formula & space group & system & method & surface energy [J/m²] \\
\hline
ordered ZnTe0.5Se0.5 & No. 160 & (11-20) surface & r²SCAN & 0.3 \\
Sr2RhHfO6 & C2/m & (111) surface & r²SCAN & 1.4 \\